{"compound": "orthorhombic CuGe2SiAs4", "space_group": "Fmm2", "method": "r2SCAN meta-GGA", "electrons per atom (filled shells, Cu 3d)": 9.7, "band centre from the Fermi level (filled shells, Cu 3d) [eV]": -3.44, "electrons per atom (filled shells, Ge 4s)": 1.5, "band centre from the Fermi level (filled shells, Ge 4s) [eV]": -9.74, "electrons per atom (filled shells, Ge 4p)": 2.4, "electrons per atom (filled shells, Si 3p)": 2.4}
{"compound": "trigonal Cs2EuF6", "space_group": "P-3m1", "method": "r2SCAN meta-GGA", "electrons per atom (filled shells, Cs 5p)": 5.9, "band centre from the valence band top (filled shells, Cs 5p) [eV]": -4.42, "electrons per atom (filled shells, Eu 5d)": 1.1, "band centre from the valence band top (filled shells, Eu 5d) [eV]": -2.10, "electrons per atom (filled shells, Eu 4f)": 5.9, "band centre from the valence band top (filled shells, Eu 4f) [eV]": -1.44}
{"compound": "Zr2Rh12Si7", "space_group": "P-3", "method": "r2SCAN meta-GGA", "electrons per atom (filled shells, Zr 4d)": 2.8, "band centre from the Fermi level (filled shells, Zr 4d) [eV]": -2.82, "electrons per atom (filled shells, Rh 4d)": 8.4, "band centre from the Fermi level (filled shells, Rh 4d) [eV]": -3.28, "electrons per atom (filled shells, Si 3p)": 2.7, "band centre from the Fermi level (filled shells, Si 3p) [eV]": -4.49}
{"compound": "orthorhombic Nb3Mo2Ir", "space_group": "Cmmm", "method": "r2SCAN meta-GGA", "electrons per atom (filled shells, Nb 4d)": 4.1, "band centre from the Fermi level (filled shells, Nb 4d) [eV]": -2.77, "electrons per atom (filled shells, Mo 4d)": 5.3, "band centre from the Fermi level (filled shells, Mo 4d) [eV]": -2.33, "electrons per atom (filled shells, Ir 5d)": 7.8, "band centre from the Fermi level (filled shells, Ir 5d) [eV]": -3.77}